formula  symmetry  case  method  remark  formation enthalpy [eV/atom]  observed
InSb2Se  R3m  -  rVV10  -  -0.18  -
Ti3C  Immm  -  PET-MAD-S 1.6 (machine-learned potential)  -  -0.51  -
CuNiO7V2  Cc  -  PBEsol  -  -1.72  -
CoNi2Ru  R-3m  -  r2SCAN  doubtful: it includes the strain energy of another functional's geometry  0.15  -
Fe3Pd2Pt  Pmmm  -  r2SCAN  doubtful: it includes the strain energy of another functional's geometry  -0.19  -
BiRhSr  P2_1/m  -  PET-OMat-S (machine-learned potential)  -  -0.47  -
Ir5Rh4  I4/mmm  -  HSE06  doubtful: it includes the strain energy of another functional's geometry  -0.02  -
AgAl4Au3S2Te6  P1  -  vdW-DF-cx  doubtful: it includes the strain energy of another functional's geometry  -0.29  -
Ni3Ti  P6_3/mmc  -  LDA  doubtful: it includes the strain energy of another functional's geometry  -0.53  Ni3Ti (hexagonal, P63/mmc): formation enthalpy = -33.5 kcal/mol (298 K)
Nb4SnC2P  P-6m2  -  mBEEF  doubtful: it includes the strain energy of another functional's geometry  -0.65  -
AlFeHfPt  F-43m  -  PBEsol  -  -0.70  -
MoPt3Cu2  P4/mmm  -  OFR2  doubtful: it includes the strain energy of another functional's geometry  -0.24  -
MoNbSe4  C2/m  -  MS-B86bl  doubtful: it includes the strain energy of another functional's geometry  -0.69  -
In2Se5  I4/m  -  MS0  doubtful: it includes the strain energy of another functional's geometry  -0.34  -
BeHg3S3Te  Amm2  -  PBEsol  -  -0.28  -
BiSbSe2Te  P2_1/m  atomically thin sheet, 1 layer  TM  doubtful: it includes the strain energy of another functional's geometry  -0.24  -
MoRh  P4/mmm  -  PBEsol  -  -0.21  -
AuCsS2  P4/mbm  -  LDA  doubtful: it includes the strain energy of another functional's geometry  -0.69  -
Fe2NS3  Pm  -  HSE06  -  -0.05  -
Ca2Zn3  Immm  -  TM  doubtful: it includes the strain energy of another functional's geometry  -0.19  -
ε-Al8Fe5  -  -  PBEsol  -  -0.28  -
Cr2Pt8V  Immm  -  vdW-DF2  doubtful: it includes the strain energy of another functional's geometry  -0.14  -
AsLa2PPdPt  Cm  -  PBEsol  -  -1.33  -
Pd3Rh3ScY5  Imm2  -  HSE06  -  -1.03  -